According to HISS+SOC, a slab cut parallel to the (010) plane of Ga1 Ir1 La1 Y1 (thickness t ≈ 10 Å (ordered-cell indices), In substitution at the outermost Ga sites) has a density of states within about 0.2 eV of the Fermi level of 0.561 states/eV per atom.

At the HSE12s level, a (010) slab of Ca3 In3 Mg2 (Immm) (12.3 Å thick layer) shows a density of states within about 0.2 eV of the Fermi level of 0.543 states/eV per atom.

According to hybrid DFT (HSE06), a (001) slab of Au1 Cu3 In1 (Imma) (6.4 Å thick layer) has a density of states within about 0.2 eV of the Fermi level of 0.243 states/eV per atom.

According to DFT (PBEsol), a (110) slab of Ag3 Co1 Zn4 (P4/mmm) (4.0 Å thick layer) has a density of states within about 0.2 eV of the Fermi level of 0.483 states/eV per atom, a spin polarisation near the Fermi level of -26.40 % and a largest spin moment on one atom of 1.452 μB.

At the HSEsol level, RhNi3 (I4/mmm) (remark: doubtful: the cells may be in different spin or electronic states, so their differences needn't come from the stated change) shows a density of states within about 0.2 eV of the Fermi level of 0.424 states/eV per atom, a spin polarisation near the Fermi level of -46.05 % and a largest spin moment on one atom of 1.073 μB.

According to DFT (PBEsol), the (101) surface of Hf3RhCo2 (P4/mmm) (11.9 Å film) has a density of states within about 0.2 eV of the Fermi level of 0.873 states/eV per atom, a spin polarisation near the Fermi level of 3.95 % and a largest spin moment on one atom of 0.804 μB.

According to vdW-DF3-opt1, a (112̄0) slab of C2 Ga2 Mo1 Ta3 (P3m1) (6.2 Å thick layer) has a density of states within about 0.2 eV of the Fermi level of 0.611 states/eV per atom.

At the DFT (PBEsol) level, Nb2 Ta5 (I4/mmm) shows a density of states within about 0.2 eV of the Fermi level of 1.340 states/eV per atom, a shear modulus (Hill average) of 55.82 GPa, a Young's modulus (Hill average) of 153.3 GPa, an elastic constant C11 of 282.9 GPa, an elastic constant C12 of 160.6 GPa and an elastic constant C13 of 160.1 GPa.

According to BLYP, the (100) surface of La4GaSb (C2/c) (4.1 Å film) has a density of states within about 0.2 eV of the Fermi level of 1.796 states/eV per atom.

According to HSE03, a (100) slab of Al7 Ca3 Mg2 (C2/m) (9.2 Å thick layer) (remark: doubtful) has a density of states within about 0.2 eV of the Fermi level of 0.398 states/eV per atom.

According to HSE03, the (110) surface of IrRh4Al5 (P4/mmm) (8.4 Å film) has a density of states within about 0.2 eV of the Fermi level of 0.311 states/eV per atom.

At the PBEsol+SOC level, a (001) slab of Pt1 Pu1 (Cmcm) (4.2 Å thick layer) shows a density of states within about 0.2 eV of the Fermi level of 3.756 states/eV per atom, a largest spin moment on one atom of 4.812 μB and a largest orbital moment on one atom, in size of 2.952 μB.

According to hybrid DFT (HSE06), Ag1 Al1 Sc1 Zn1 (F4̄3m) has a density of states within about 0.2 eV of the Fermi level of 0.245 states/eV per atom and a mean Fermi velocity of 9.838 10⁵ m/s.

At the DFT (r2SCAN) level, a (010) film of TaWSi (about 9 Å thick ({100} on the underlying tetragonal axes), with Mo for the outermost Ta) shows a density of states within about 0.2 eV of the Fermi level of 0.713 states/eV per atom.

At the v2-sregTM level, the (10-10) surface of In2GaAs2Sb (P-3m1) (13.6 Å film) shows a density of states within about 0.2 eV of the Fermi level of 0.548 states/eV per atom.

At the DFT-LDA level, Ir1 Ni4 Zn5 (P4/mmm) shows a density of states within about 0.2 eV of the Fermi level of 0.408 states/eV per atom.